First-principles data

When a B_Al center in yttrium aluminum garnet (Y3Al5O12) (24d Wyckoff site with 4 oxygen neighbors, average site–O distance 1.77 Å) is calculated with HSE, the displacement of the B atom from the lattice site (charge +1) is 0.55 Å.